Simulation summary

According to PET-MAD-S 1.6 (machine-learned potential), the point defect Sb_{Pt} in trigonal TiPtSe4 in #164 (1/6 substitution) (remark: doubtful: it includes the strain energy of another functional's geometry) has a substitution energy of 0.79 eV. At the PBEsol level, the point defect Sb_{Ge} (site 3 of 3) in rhombohedral Ge3Si5 in #160 (1/12 substitution) shows a substitution energy of 0.90 eV. According to AM05, Sn substituting for Bi in Na3BiO4 in P2/c (1 in 4) (remark: doubtful: it includes the strain energy of another functional's geometry) has a substitution energy of -0.54 eV. At the LAK level, the point defect Cd_{Na} (site 4 of 6) in monoclinic Na3WN3 in #9 (1/12 substitution) (remark: doubtful: it includes the strain energy of another functional's geometry) shows a substitution energy of 2.04 eV. According to PBE, the point defect Br_{S} in wurtzite CdS in #186 (+0.75% biaxial strain in the (0001) plane, 1/18 doping) has a substitution energy of 0.60 eV. According to MACE-MPA-0 (machine-learned potential), the point defect Cu_{Ni} in triclinic Co3Ni2Si10 in #2 (1/4 substitution) has a substitution energy of 1.99 eV. According to LDA, S substituting for Se (site 2 of 3) in Cd4Se3Te in Cm (1 in 12) (remark: doubtful: it includes the strain energy of another functional's geometry) has a substitution energy of -0.20 eV. According to PBEsol, the point defect Ge_{Si} in tetragonal TaSiAs in #129 (1/8 substitution) has a substitution energy of 0.54 eV. At the PET-OMat-S (machine-learned potential) level, the point defect Ag_{Mn} in trigonal MnZnS2 in #156 (1/9 substitution) (remark: not the ground state) shows a substitution energy of 0.79 eV. According to PET-OMat-S (machine-learned potential), the point defect Ge_{P} in rhombohedral Al2NP in #160 (1/7 substitution) has a substitution energy of 1.97 eV. At the PBEsol level, In substituting for Si in beta-Si3N4 in P63/m (1 in 12) shows a substitution energy of 5.92 eV. According to r²SCAN+rVV10, the point defect Pb_{Zr} in rhombohedral HfZrN2 in #166 (1/7 substitution) (remark: doubtful: it includes the strain energy of another functional's geometry) has a substitution energy of 6.76 eV. At the SevenNet-0 (machine-learned potential) level, Te substituting for Bi (site 3 of 4) in Bi4I3Br in Cm (1 in 12) (remark: doubtful: it includes the strain energy of another functional's geometry) shows a substitution energy of 0.82 eV. At the r²SCAN level, Na substituting for K in KLaHf2O6 in I-42m (1 in 4) shows a substitution energy of 0.23 eV. At the PET-OMAD-S (machine-learned potential) level, Zn substituting for In (site 1 of 3) in InGaSb2 in P1 (1 in 6) shows a substitution energy of 0.27 eV. According to PBE+D3, Ba substituting for Cs in CsLiSO4 in P63 (1 in 4) (remark: doubtful: it includes the strain energy of another functional's geometry) has a substitution energy of 1.49 eV. At the PET-OMAD-S (machine-learned potential) level, the point defect In_{Sn} in cubic ZrPdSn in #216 (1/8 substitution) shows a substitution energy of 0.82 eV. According to PBEsol, the point defect F_{O} (site 2 of 3) in tetragonal Mg3CdO4 in #123 (-1% biaxial strain in the (001) plane, 1/16 doping) has a substitution energy of 1.08 eV. According to PET-OMat-S+D3(BJ) (machine-learned potential), Ge substituting for As (next to 1 Al and 3 Ga) in Ga2AlAs3 in Cm (under -1% of biaxial strain in the (001) plane, 1 in 15) has a substitution energy of 1.08 eV. At the SevenNet-0 (machine-learned potential) level, the point defect Ge_{Al} in rhombohedral InAlS3 in #155 (1/6 substitution) shows a substitution energy of 2.07 eV. At the PBE level, Ti substituting for W in tetragonal WSi2 in I4/mmm (under +2% of biaxial strain in the (001) plane, 1 in 9) (remark: doubtful: it includes the strain energy of another functional's geometry) shows a substitution energy of -0.43 eV. At the PBE level, the point defect Bi_{As} in zinc blende GaAs in #216 (1/16 substitution) shows a substitution energy of 1.02 eV. According to r²SCAN, the point defect Al_{Si} (site 2 of 2) in orthorhombic GeSi3O8 in #71 (1/9 substitution) (remark: doubtful: it includes the strain energy of another functional's geometry) has a substitution energy of 0.94 eV. According to r²SCAN, the point defect As_{O} (site 4 of 4) in monoclinic Mg7ZnO8 in #10 (1/16 substitution) (remark: doubtful) has a substitution energy of 10.97 eV.